Compound; Space group; Case; Method; Result
KRaGdWO6; F-43m; 155Gd Mössbauer spectrum; r2SCAN meta-GGA; "Gd isomer shift relative to the SmPd3 source 0.48 mm/s; Gd Mössbauer quadrupole coupling constant e²qQ 0.00 mm/s"
VZn2; I4/mmm; -; r2SCAN meta-GGA; "volume dependence of the magnetic moment, ∂ln m/∂ln V 1.98; modulus of hydrostatic compression 111 GPa"
C26H28CoF2N4O10; P-1, No. 2; -; r2SCAN+rVV10; mean Co spin moment together with the spin it induces in its surroundings 3 μB
tetragonal potassium chromium trifluoride; -; -; r2SCAN+U; "avg. Bader vol. (K) 19.2 Å^3; avg. Bader vol. (Cr) 10.0 Å^3; avg. Bader vol. (F) 14.7 Å^3"
SrCuIn4; Cmcm; -; r2SCAN meta-GGA; "absorption cross section per unit volume of a small sphere in water from 400 to 700 nm 13 μm²/μm³; absorption cross section per unit volume of a small sphere in water from 700 to 1350 nm 2.8 μm²/μm³"
Cr5P4; I4/m, No. 87; -; r2SCAN meta-GGA; ΔH_f -0.42 eV atom⁻¹
C7H8CuIN2O; P-1, No. 2; -; r2SCAN+rVV10; "hole mass along an axis tilted 11° from [1−11] 14 m_e; hole mass along an axis tilted 13° from [10−1] 20 m_e; effective mass of holes at 14° to the ac-plane normal 45 m_e"
K2Mg(CO3)2·4H2O; P21/c; -; r2SCAN+rVV10; compression modulus 34 GPa